DFT results

| crystal | space group | functional | isotropic shear modulus μ (Hill approximation) [GPa] | modulus of elasticity (Hill average) [GPa] | highest zone-center phonon frequency of the computed cell [cm-1] | mixing enthalpy with respect to C2 ScYN<sub>2</sub> and C2 ScAlN<sub>2</sub> [meV/atom] |
|---|---|---|---|---|---|---|
| ordered Sc<sub>1.5</sub>Al<sub>0.5</sub>YN<sub>3</sub> | C2 | PET-OMat-S+D3(BJ) (machine-learned potential) | 107.8 | 267.5 | 629.2 | 58.45 |